When BiSb3As6 in R3m is calculated with HSE06+D3, the magnetic moment is 0.00 μB/atom.

When GaSbO₄ in Cmmm, #65 (temperature: 300) is calculated with Boltzmann equation in the hybrid HSE06, the direction-averaged lattice thermal conductivity κ_lat at room temperature from the HSE06 phonon BTE is 33.16 W m⁻¹ K⁻¹, the phonon thermal conductivity κ_ph at room temperature in the direction of poorest heat conduction, calculated with HSE06 is 17.8 W m⁻¹ K⁻¹, the max-to-min anisotropy ratio of the phonon thermal conductivity at room temperature from HSE06 BTE calculations is 2.50, the mean relative phonon linewidth at room temperature (BTE, HSE06) is 0.95 % and the coherence fraction κ_C/κ_L at room temperature (HSE06, BTE) is 0.78 %.

When Cu₂In₂TiS₄ in P4₂/mcm, #132 is calculated with r2SCAN+rVV10, the calculated direct band gap is 1.22 eV.

We ran r2SCAN+U on Pb2ZnMoO6 in Imm2 and found that its bulk modulus K is 61 GPa.

When MgHgSi2As4 in I-4 is calculated with DFT-r2SCAN, the crystallographic density D_x is 5.09 g/cm³, the energy relative to competing phases is 17 meV per atom and the cohesive energy is 3.11 eV atom⁻¹.

We ran Boltzmann equation in PET-MAD, on a structure that the potential relaxed and DFT didn't on AuAsTe in C2/c, #15 (temperature: 300) and found that its isotropic average of the lattice thermal conductivity κ_l at room temperature from MLP-based BTE calculations is 2.89 W m⁻¹ K⁻¹, its phonon thermal conductivity in the direction of highest conductivity at room temperature from Boltzmann transport calculations with an ML potential is 4.45 W m⁻¹ K⁻¹, its LTC in the most thermally resistive direction at room temperature from the phonon Boltzmann equation with MLIP force constants is 1.28 W m⁻¹ K⁻¹, its anisotropy factor κ_lat(max)/κ_lat(min) at room temperature from the BTE with MLIP force constants is 3.49, its isotopically pure mean κ_L at room temperature (MLIP, BTE) is 2.91 W m⁻¹ K⁻¹ and its mean relative phonon linewidth at room temperature (BTE, machine-learning potential) is 1.07 %.

We ran DFT-r2SCAN on the (1 0 3) surface plane of PrNi₅P₂ in Immm, #71 (ISPIN = 1) and found that its work function Φ is 4.19 eV.

We ran DFT-r2SCAN on CsGaP₂ in P2₁, #4 and found that its magnetic moment is 0.00 μB/atom.

When K₄Dy₃BiS₈ in R3̄m, #166 is calculated with DFT-r2SCAN, the volume per atom is 26.1 Å³ per atom.

We ran DFT-r2SCAN on the (10-12) surface of Ti4GeB4N in P63/mmc and found that its surface energy γ is 2.64 J/m2.

When ordered Cd₀.₅Zn₀.₅Te in I4̄2d, #122 (start: r²SCAN) is calculated with G0W0 from r2SCAN, the smallest direct quasiparticle gap from G0W0 on top of r2SCAN is 2.08 eV and the energy of the minimum direct gap above E_g in r²SCAN-based G₀W₀ is 0.00 eV.

We ran Boltzmann equation in r2SCAN on cubic CdS in F4̄3m, #216 (temperature: 300) and found that its average κ_L at room temperature (BTE, r2SCAN) is 15.02 W m⁻¹ K⁻¹, its r2SCAN BTE phonon thermal conductivity κ_ph in the direction of poorest heat conduction at room temperature is 15.02 W m⁻¹ K⁻¹, its anisotropy factor κ_lat(max)/κ_lat(min) at room temperature from the BTE with the r2SCAN meta-GGA is 1.00, its average frequency-normalised phonon broadening at room temperature at the r2SCAN level is 0.8 % and its fractional contribution of intermode tunnelling to κ_ph at room temperature from the phonon Boltzmann equation in r2SCAN is 0.69 %. In experiments on CdS (hexagonal, P63mc), the thermal conductivity is 15.9 W/(m K) (single crystal, 298 K).